{"formula": "orthorhombic TiZrO4", "sg": "Pmc21", "case": "neutral O vacancy defect (next to 2 Ti), 24 atoms per supercell, pure elements as reference", "xc": "DFT-PBE", "formation energy [eV]": 5.8}
{"formula": "monoclinic AlGaO3", "sg": "Cm", "xc": "DFT-PBEsol", "formation energy per atom [eV per atom]": -2.6}